compound & space group & method & lowest optical phonon at the zone centre (negative if imaginary) [cm⁻¹] \\
\hline
Zr4Co4Sb3As & P-43m & PET-OMat-S (machine-learned potential) & 97.75 \\